Calculations on Si2Cl6 adsorbed on SiOCH, modeled as methylated amorphous SiO2 with 2.8 Si-CH3 and 1.4 OH per nm² (A = 1.45 nm² per cell) with r2SCAN+rVV10 (remark: not checked against measurements; one patch of a glass that a learned potential made; the slab may have a lower form) yield a molecular adsorption energy, E(surface + molecule) − E(surface) − E(molecule) of -0.54 eV. With rev-vdW-DF2//r2SCAN+rVV10, we obtain for RuO4 adsorbed on a full inhibitor layer of benzotriazole (bound by benzotriazole → C6H5N3*; 1.9 per nm²), less one molecule per cell, on Ru (0001), bare (A = 1.57 nm² per cell) (remark: not checked against measurements; its electronic state is in doubt) a molecular adsorption energy, E(surface + molecule) − E(surface) − E(molecule) of -3.89 eV. With rev-vdW-DF2//r2SCAN+rVV10, we obtain for acetic acid adsorbed on OH- and NH-terminated β-Si3N4(0001) (6.0 OH/nm², 6.0 NH/nm²) (A = 1.50 nm² per cell) (remark: not checked against measurements; the slab has a lower form) a molecular adsorption energy, E(surface + molecule) − E(surface) − E(molecule) of -0.73 eV. Calculations on SiH2I2 adsorbed on bare W(110) (1.13 nm² cell) with optB88-vdW//r2SCAN+rVV10 (remark: not checked against measurements; a lower, reacted state exists) yield a molecular adsorption energy, E(surface + molecule) − E(surface) − E(molecule) of -3.11 eV. Calculations on 1,3-diisopropylimidazol-2-ylidene adsorbed on pristine TiN(100) (A = 1.16 nm² per cell) with rev-vdW-DF2//r2SCAN+rVV10 (remark: not checked against measurements; crowded by its periodic images) yield a molecular adsorption energy, E(surface + molecule) − E(surface) − E(molecule) of -1.56 eV. With ωB97M-V//r2SCAN+rVV10, we obtain for tetrakis(dimethylamido)hafnium adsorbed on a full inhibitor layer of hexamethyldisilazane (bound by SiMe3(NHSiMe3) + H* → SiC3H9* + SiC3H11N; 2.5 per nm²) on amorphous HfO2 with 6.7 OH/nm² (A = 1.19 nm² per cell) (remark: not checked against measurements; one patch of a glass that a learned potential made) a molecular adsorption energy, E(surface + molecule) − E(surface) − E(molecule) of -0.92 eV. Calculations on trimethylaluminium adsorbed on native copper oxide modeled as Cu2O(100) with 5.6 bridging OH nm⁻² (A = 1.43 nm² per cell) with optB88-vdW//r2SCAN+rVV10 (remark: not checked against measurements) yield a molecular adsorption energy, E(surface + molecule) − E(surface) − E(molecule) of -1.31 eV. With rev-vdW-DF2//r2SCAN+rVV10, we obtain for tetrakis(tert-butoxo)hafnium adsorbed on a full inhibitor layer of acetic acid (bound by AcOH → C2H3O2* + ½ H2; 6.7 per nm²), less one molecule per cell, on bare Cu(111) (1.48 nm² cell) (remark: not checked against measurements) a molecular adsorption energy, E(surface + molecule) − E(surface) − E(molecule) of -0.63 eV. Calculations on H2 adsorbed on a full inhibitor layer of CF3COOH (bound by CF3COOH + OH* → C2O2F3* + H2O; 3.6 per nm²) on amorphous Al2O3 with 7.2 OH/nm² (A = 1.11 nm² per cell) with r2SCAN+rVV10 (remark: this method missed its lab check on layers' densities and losses; one patch of a glass that a learned potential made; the slab has a lower form) yield a molecular adsorption energy, E(surface + molecule) − E(surface) − E(molecule) of -0.14 eV.